Calculated properties

platinum boride Pt2B (P4/mmm) by HSE06 → density of states within about 0.4 eV of the Fermi level 0.225 states/eV per atom
yttrium platinum germanide YPtGe2 (Cmcm) by PBEsol → density of states within about 0.4 eV of the Fermi level 0.335 states/eV per atom
BaSrAu2Si2 (P-6m2), 4 + 4 superlattice by r²SCAN → density of states within about 0.4 eV of the Fermi level 0.556 states/eV per atom
BaMg2Co (Cmcm) by LDA (VWN) → density of states within about 0.4 eV of the Fermi level 0.972 states/eV per atom, largest spin moment on one atom 0.000 μB
intermetallic NiPtAl4 (Pmmn), SL with (m, n) = (2, 2) by PBEsol → density of states within about 0.4 eV of the Fermi level 0.415 states/eV per atom
lead germanide PbGe5 (P21/m) by r²SCAN → density of states within about 0.4 eV of the Fermi level 0.079 states/eV per atom
La2AuZnSiGe (P-6m2), SL with (m, n) = (1, 1) by SOGGA → density of states within about 0.4 eV of the Fermi level 0.672 states/eV per atom
ordered Ta0.5Nb0.5Al3 (P4/nmm), SL with (m, n) = (2, 2) by r²SCAN → density of states within about 0.4 eV of the Fermi level 0.145 states/eV per atom
intermetallic Mg2Pd3Au3 (P21/m), SL with (m, n) = (2, 2) by MGGAC → density of states within about 0.4 eV of the Fermi level 0.332 states/eV per atom
intermetallic NiPtZn6 (P4/mmm), SL with (m, n) = (1, 1) by vdW-DF3-opt2 → density of states within about 0.4 eV of the Fermi level 0.271 states/eV per atom
cesium rubidium cadmium antimonide CsRbCd2Sb2 (P4mm) by EV93 → density of states within about 0.4 eV of the Fermi level 0.120 states/eV per atom
ordered Ti0.75Hf0.25 (P63/mmc) by PBEsol → density of states within about 0.4 eV of the Fermi level 1.244 states/eV per atom